Calculated properties

compound; space group; theory; volume [Å³ per atom]
Rb₂GeClIBr₂; #71; r2SCAN; 37.8
Li4Si2Se5S; Cm; r2SCAN; 22.5
SrCaGeO4; Cmcm; HSE06; 12.3
CePd2Al3In5; Cm; PBEsol; 20.6